With mBJ, we obtain for a neutral vacancy on the O sublattice (site 3 of 4) in Mg4GeSiO8 (space group #156) (28 atoms per supercell) a calculated maximum gap around the Fermi energy of 5.102 eV and a calculated E_gap (HOMO-LUMO) of 5.102 eV. Calculations on TaAl3 (space group Pm-3m) with LDA yield a DOS near EF (about ±0.4 eV) of 0.566 states/eV per atom. With revPBE, we obtain for a LiNaAsPN4(100) slab (space group #82) (film thickness 9.9 Å) (remark: doubtful: it includes the strain energy of another functional's geometry) a surface energy per unit area of 1.46 J m⁻². Calculations on Sb on the Si site (next to 2 As and 2 P) in Be2Si2As3P (space group #6) (1-in-8 replacement) with PBEsol yield an a of 6.446 Å, a unit-cell edge length b of 3.766 Å, a cell parameter along the c axis of 6.503 Å, a mean distance between the dopant and its 4 nearest neighbours of 2.625 Å and a volumetric strain based on volume per atom of 2.371 %. With PBE, we obtain for a Mn2CsP2(101) slab (space group #139) (film thickness 3.7 Å) a surface energy per unit area of 0.79 J m⁻². With HSE06@PBE, we obtain for an AlGaN2(100) slab (space group #31) (film thickness 4.8 Å) an electron affinity of 3.59 eV. Calculations on the (100) surface of WMo3N2 (space group Imm2) (6.3 Å film) with PBE yield a work function φ of 3.63 eV. With PBE, we obtain for a FeCo(100) slab (space group #65) (film thickness 6.9 Å) a magnetic moment of 2.27 μB/atom. With PBE, we obtain for a Si2CGe(11-20) slab (space group #160) (film thickness 10.0 Å) (remark: doubtful) a DOS near EF (about ±0.2 eV) of 0.329 states/eV per atom. Calculations on a neutral O vacancy (next to 6 Mg) in Mg2ZnO3 (space group P-3m1) (24-atom cell) with PBEsol yield an average outward breathing displacement of the defect's nearest neighbours of 0.015 Å and a maximum change in position of a host atom of 0.015 Å. Calculations on huntite-type Fe3YB4O12 (space group #155) with PBE (remark: not the ground state) yield a maximum spin magnetic moment on a single atom of 4.076 μB. With PBE, we obtain for a hcp titanium(11-20) slab (film thickness 7.3 Å) (remark: doubtful) a DOS near EF (about ±0.2 eV) of 1.127 states/eV per atom. Calculations on the (001) surface of CoAl2 (space group P2/m) (6.3 Å film) with LDA (remark: doubtful: it includes the strain energy of another functional's geometry) yield a surface energy per unit area of 2.01 J m⁻². With PBEsol, we obtain for Co on the B site (site 1 of 2) in LaB2O4Cl (space group #2) (1-in-8 replacement) a total spin moment ms of the cell of 4 μB and a maximum spin magnetic moment on a single atom of 2.498 μB. With PBE, we obtain for a Zn2AuV(110) slab (space group #123) (film thickness 5.8 Å) (remark: doubtful: it includes the strain energy of another functional's geometry) a surface energy per unit area of 1.24 J m⁻². With PBEsol, we obtain for a VSi(010) slab (space group #38) (film thickness 10.5 Å) a DOS near EF (about ±0.2 eV) of 0.691 states/eV per atom.